Calculated properties

Crystal, Space group, Case, Method, E_f [eV]
Mg₂CdZn₃S₆, P3m1, "neutral S vacancy (site 6 of 6), 36-atom cell, from the pure elements", DFT-PBE, 3.49
defect chalcopyrite ZnGa₂Te₄, -, "neutral Ga vacancy (site 2 of 2), 35-atom cell, from the pure elements", PET-OMat-S (machine-learned potential), 2.05